- electron-impact ion-pair formation from gas-phase ZrHCl2 giving ZrHCl⁺ and Cl⁻: B2GP-PLYP-D3(BJ)//ωB97X-D3(BJ) (remark: not checked against measurements) thermochemical threshold Eth(0 K) 8.89 eV
- the gas-phase dissociation iPr-fmd⁻ → (CH3)2CHNCH⁻ + NiPr, parent molecule: the neutral radical of the N,N'-diisopropylformamidinato ligand: ωB97M-V//ωB97X-D3(BJ) (remark: not checked against measurements) dissociation energy (T = 0 K) 4.96 eV
- reaction MoH2Cp2* + O* → MoH2(Cp)* + cyclo[CH(O)CHCHCHCH]* on Mo(321): rev-vdW-DF2 (remark: this method missed its lab check; only an estimate, as no saddle converged) activation energy Ea (reference: reactants adsorbed separately) 2.37 eV
- clean InP(001) with the (2×4) mixed-dimer reconstruction, reaction GaCH3(g) → GaCH3* (adsorption of a growth species), cell cross-section 2.77 nm² parallel to the surface: HSE06-D3(BJ)//r²SCAN+rVV10 (remark: not checked against measurements; a bond of the slab itself opens) adsorption energy Ead (more negative means stronger binding) -1.92 eV
- SnO2 (P42/mnm) with F on 2.08% of the O sites (1.1×10²¹ cm⁻³), periodic array of neutral dopants, at the undoped r2SCAN lattice, no spin-orbit coupling: r²SCAN (remark: not checked against measurements) electron–dopant coupling strength (RMS matrix element × cell volume, Δk = 0.65 Å⁻¹, 1.50 eV from the CB edge) 36 eV Å³
- Hf2Si2O5N2 in the amorphous state, reaction Si-O + HF → Si-F + H-O of one molecule with one Si-O bond, attack on Si bonded to 1 O and 3 N, cleaving one typical 1.63 Å bond to O that bridges 2 Si at 132°: r²SCAN+rVV10 (remark: this method missed its lab check on reaction energies; a learned potential made the glass; the search is unsure in glasses with a metal; the molecule splits at another bond first; the attacked bond doesn't fully break) ΔG_rxn (25 °C, each gas at 1 bar) 0.63 eV, ΔG_rxn (400 °C, each gas at 1 bar) 1.23 eV, ΔG_rxn (900 °C, each gas at 1 bar) 2.02 eV
- Al1 Ru1 (space group Pm-3m, #221), freestanding 2.95 nm (110) film, 14-monolayer film, J ∥ [1-10], 300 K: RPBE on rescaled r²SCAN geometries (remark: not checked against measurements; functionals differ widely on its moments) ballistic electrical conductance per unit width with a rigid -0.2 eV shift of the Fermi level 39.4 G₀/nm, ballistic electrical conductance per unit width with a rigid -0.1 eV shift of the Fermi level 37.7 G₀/nm, ballistic electrical conductance per unit width with a rigid +0.1 eV shift of the Fermi level 31.9 G₀/nm, ballistic electrical conductance per unit width with a rigid +0.2 eV shift of the Fermi level 27.7 G₀/nm
- bare Ru(0001), reaction HfCp(NMe2)3 → C11H22HfN3* + H* (by C-H scission; HfCp(NMe2)3 = (cyclopentadienyl)tris(dimethylamido)hafnium) at a full inhibitor layer of pivalic acid (bound by tBuCOOH → C5H9O2* + ½ H2; 3.8 per nm²), less one molecule per cell,, 1.57 nm² cell: optB88-vdW//r²SCAN+rVV10 (remark: not checked against measurements; an unconfirmed saddle; the inhibitors move aside, over an unknown barrier) apparent activation energy relative to the separated reactants 0.31 eV, Ea from the adsorbed state 1.26 eV, ETS(inhibited) − ETS(uninhibited), each at its best site 2.48 eV
- yttrium–titanium co-doped tetragonal Hf0.5Zr0.5O2 (P42/nmc), on 12.5% and 6.25% of cation sites respectively, with 3.12% of O sites vacant as compensation, no applied stress, one SQS realization with cell contents Hf13Zr13Y4Ti2O62: r²SCAN (remark: the same calculation in r2SCAN+rVV10 missed its lab check; the tetragonal cell is distorted, and is tetragonal only on average) direction-averaged clamped-strain static permittivity 32.7, lowest principal static κ at fixed strain 21.4, intermediate principal value of the clamped static dielectric tensor 35.7, highest principal component of the static clamped-strain permittivity 41.0
- amorphous In-Ga-Zn oxide (In:Ga:Zn = 2:1:2), interstitial H (charge +1): r²SCAN (remark: not checked against measurements; a learned potential made the glass; without the cell's charged background, about 0.2 eV higher per unit of positive charge; with the core hole its sign may differ; some sites aren't minima in HSE06; some sites include a lasting rearrangement of the glass) defect-induced change in the average initial-state 1s binding energy of the same non-hydroxyl oxygen atoms within 4 Å of the defect (mean across 14 sites) 0.10 eV, initial-state O 1s binding energy shift (averaged over non-hydroxyl O within 4 Å of the defect, relative to the same atoms in the defect-free structure, minimum of 14 sites) -0.04 eV, ΔBE(O 1s) (initial state, with defect minus without for the same atoms, mean over non-OH O at r ≤ 4 Å from the defect, max over 14 sites) 0.22 eV
- aluminum–gallium co-doped tetragonal Hf0.5Zr0.5O2 (P42/nmc), on 3.12% and 3.12% of cation sites respectively, with 1.56% of O sites vacant as compensation, no applied stress, one SQS realization with cell contents Hf15Zr15AlGaO63: r²SCAN+rVV10 (remark: this method missed its lab check; the tetragonal cell is distorted, and is tetragonal only on average; the cell is held, and may deform if free; linear only in small fields; the atoms moved further after the cell was relaxed, which leaves some stress) direction-averaged clamped-strain static permittivity 42.9, lowest principal static κ at fixed strain 19.1, intermediate principal value of the clamped static dielectric tensor 51.7, highest principal component of the static clamped-strain permittivity 57.8
- otherwise H-covered Si(001)-2×1, band of the rock of GeH3 bonded to Ge (4 modes per cell) at the reacting site after the step Ge2H6(g) → GeH3* + GeH3* (at the two atoms of one dimer (bare Ge and bare Ge)), 2.4 nm² cell: r²SCAN+rVV10 (remark: not checked against measurements; this method's intensities are noisy on Si and Ge, and weak ones by twofold or more; the product may have lower forms) infrared band strength per cell for out-of-plane polarisation 1.4 km/mol
- Al (space group Fm-3m), H-H pair (interstitial H), 108-site supercell, 1.99 Å apart, sharing 2 host neighbours, each H beside 4 Al: RPBE on rescaled r²SCAN geometries (remark: not checked against measurements; takes r2SCAN's k-mesh correction, which is too large for this functional) Eb (positive if bound) 0.062 eV
- an isolated pair of neutral V atoms, lowest electronic state found, head-on collision, by centre-of-mass energy: scalar-relativistic ωB97M-V (remark: not checked against measurements) distance of closest approach r0 at E = 1 eV 1.490 angstrom, distance of closest approach r0 at E = 3 eV 1.395 angstrom, distance of closest approach r0 at E = 10 eV 1.258 angstrom, distance of closest approach r0 at E = 30 eV 1.092 angstrom, distance of closest approach r0 at E = 100 eV 0.879 angstrom, distance of closest approach r0 at E = 300 eV 0.689 angstrom
- aqueous-phase scission of the silicon–oxygen bond in SiF3-OSiH3 (a molecular model for SiO2) by the F⁻ ion, associative alternative to the lowest reaction path identified, at 1 M etchant with 3 more explicit waters: LC-ωPBE-D3(BJ)/SMD//B3LYP-D4 (remark: this method missed its lab check; rough, as a constrained structure stands in for a saddle) largest free energy barrier at 25 °C measured from the reactants or any preceding minimum 51.8 kJ mol⁻¹
- gas-phase reaction Si(nBu)Cl3 → SiHCl3 + C4H8, C4H8: 1-butene: ωB97M(2)//PBE0-D3(BJ) (remark: not checked against measurements) single-step barrier height in enthalpy at 298 K 322.4 kJ mol⁻¹
- Pb1 S1 (space group Fm-3m, #225), (110) cleavage, interlayer spacing 2.11 Å at the cut, mixed Pb/S termination on both faces: r²SCAN+rVV10 on r²SCAN geometries (remark: not checked against measurements; may depend on the slab's thickness) relaxed work of separation W_sep in the 1×1 surface cell (both surfaces combined) 1.072 J/m^2
- Pt3 Ti1 (space group Pm-3m, #221), (001) APB, rigid-body shift (1/2)[110]: RPBE on r²SCAN geometries (remark: the same calculation in r2SCAN missed its lab check) fault energy per unit area -17.9 mJ/m²
- intermediate in the aqueous cleavage of the Si-C bond of SiF3-CH3 (a cluster model of a low-k organosilicate) by water, 1 further explicit water, in pure water, associative path; at this point: adduct: B3LYP-D4/C-PCM internuclear distance of the scissile Si–C bond to the leaving group 1.878 angstrom
- oxidative addition reaction PtCl2(CO)2 + SiH4 → PtH(SiH3)Cl2(CO)2 in the gas phase: ωB97X-D3(BJ) reaction entropy change ΔS at 298 K and a pressure of 1 bar -124.4 J/(mol K), ΔZPE_rxn 6.7 kJ mol⁻¹
- hydroxylated m-HfO2(-111) with terminal and bridging OH coverages of 2.3 and 2.3 nm⁻², C atom (in C6H16HfN2; bonded to 2 H, N and C; C-N 1.45 Å, C-C 1.52 Å) of the adsorbed product of the step O-H* + O-Hf(NEtMe)3* → (O)2Hf(NEtMe)2* + HNEtMe (earlier: Hf(NEtMe)4 binds at O-H and loses NEtMe as HNEtMe), adsorbed at an areal density of 0.76/nm²: r²SCAN ΔSCF on r²SCAN+rVV10 geometries (remark: not checked against measurements; the product may have lower forms) ΔBE(C 1s) vs. gas-phase TEMAHf (reference C bonded to 2 H, N and C) -0.11 eV, initial-state part of the C 1s shift (relative to C bonded to 2 H, N and C in gaseous Hf(NEtMe)4) 0.67 eV, final-state (screening) part of the C 1s shift (relative to C bonded to 2 H, N and C in gaseous Hf(NEtMe)4) -0.78 eV
- gas-phase dissociative electron attachment e⁻ + AlH2(iBu) → AlH(iBu)⁻ + H: CCSD(T)//ωB97X-D3(BJ) (remark: not checked against measurements) thermochemical threshold Eth(0 K) 2.49 eV
- Kr + W system (two neutral atoms in free space), lowest electronic state found, unrestricted calculation: scalar-relativistic r²SCAN spin-squared expectation value ⟨S²⟩ at 1.4 Å 6.02, spin-squared expectation value ⟨S²⟩ at 1.5 Å 6.03, spin-squared expectation value ⟨S²⟩ at 1.6 Å 6.03, spin-squared expectation value ⟨S²⟩ at 1.8 Å 6.04, spin-squared expectation value ⟨S²⟩ at 2 Å 6.04, spin-squared expectation value ⟨S²⟩ at 2.2 Å 12.01
- single Cl-for-O substitution in an amorphous oxide with cation composition In:Ga:Zn = 1:1:2, O site, d(O–Zn) = 1.94, 2.00 Å, d(O–In) = 2.12 Å and d(O–Ga) = 2.14 Å in the defect-free cell: HSE (remark: a learned potential made the glass; not checked against measurements; one site in one model; includes a lasting rearrangement of the glass) (+/-) thermodynamic transition level below the conduction band edge -0.62 eV
- gaseous CrS3, name: chromium trisulfide: ωB97X-D3(BJ) Hirshfeld partial charge on chromium 0.38 e, Hirshfeld net atomic charge on each sulfur -0.13 e
- pristine wurtzite ZnO(10-10), reaction Zn* + Ga(CH3)3(g) → [1 Ga in Zn's place, with 1 CH3 adsorbed]* + Zn(CH3)2(g) at a top Zn atom (originally bonded to 3 O), simulation cell with a 1.34 nm² cross-section parallel to the surface: rev-vdW-DF2//r²SCAN+rVV10 (remark: not checked against measurements) conversion energy ΔE_conv -1.12 eV
- the first transition state in the aqueous cleavage of the Ga-N bond of Ga(OH)2(H2O)-NHGa(OH)2(H2O) (a cluster model of GaN) by HBr, 3 further explicit waters, etchant at 1 mol/L, its parts already together, a path on which the metal first binds the new group; at this point: Ga-Br forms: ωB97M-V/SMD//B3LYP-D4 bond order (Wiberg) of the Ga–N linkage to the departing fragment 0.54, IAO charge on the central Ga atom 1.29 e, net atomic charge of the leaving N from IAO population analysis -0.95 e, Wiberg index of the developing Ga···Br bond 0.25
- CH3CH(CH2)NC(CH2)NC(CH3)CH3* → CH3CH(CH2)NC(CH2)N* + CH3CCH3* on Ni/Si-terminated NiSi(111): optB88-vdW//rev-vdW-DF2 (remark: the same calculation in rev-vdW-DF2 missed its lab check; the surface itself rearranges) activation barrier relative to the adsorbed reactant 0.77 eV
- a-SiOCN containing 11 at.% H (Si40O40N18C10H14 cell), reaction Si-N + H2 → Si-H + H-N of one molecule with one Si-N bond, one representative 1.71 Å bond, attacked Si coordinated by 1 O and 3 N, leaving N by 3 Si at 117° and 135° to that bond: r²SCAN+rVV10 (remark: this method missed its lab check on reaction energies; the glass is a bond-switching model; the attacked bond doesn't fully break) ΔG_rxn (25 °C, each gas at 1 bar) 2.69 eV, ΔG_rxn (400 °C, each gas at 1 bar) 3.21 eV, ΔG_rxn (900 °C, each gas at 1 bar) 3.93 eV
- a-TiO2 slab with 4.1 surface OH per nm², full inhibitor layer of butanethiol (bound by BuSH + OH* → C4H9S* + H2O), surface cell area 1.46 nm², 2.7 molecules nm⁻²: r²SCAN+rVV10 (remark: one patch of a glass that a learned potential made; the full layer is unfavourable at 200 °C and 100 Pa) highest occupied state of the slab referenced to the vacuum level -5.80 eV, lowest unoccupied level of the slab relative to vacuum -4.23 eV
- N vacancy in a TiN(001)/amorphous Ta2O5/TiN(001) stack, 4.2 Å deep in the electrode from interface 1, site with 6 Ti nearest neighbours, areal density 8.6×10¹³ cm⁻²: GGA-PBEsol (remark: one site in one model; the oxide holds a little charge at the Fermi level; only its sign was checked against measurements) change in the barrier to electrons at the gate electrode (positive when the effective work function goes up) -0.01 eV
- S-doped Σ7 (321)[-111] symmetric tilt grain boundary of fcc Rh, substitutional (Rh replaced), solute loading 1.23 atoms per nm²: r²SCAN + Landauer transport (remark: this method missed its lab check on pure metals' clean boundaries; may not be converged) additional specific resistance due to the solute 0.008 fΩ m², resistance–area product (RA) 0.511 fΩ m², average electron reflection coefficient 54.2 %, specific Landauer conductance (per unit area) 1.060 ×10¹⁵ S/m²